DFT results

According to DFT-PBE, Ti3P2S3 in P-62m has a crystallographic density Dx of 3.701 g/cc, a mean nearest-neighbour (NN) spacing of 2.443 Å, a lattice constant a of 6.792 Å, a unit cell dimension c of 3.388 Å and a mean distance between the sulfur site and the 3 closest atoms of 2.367 Å.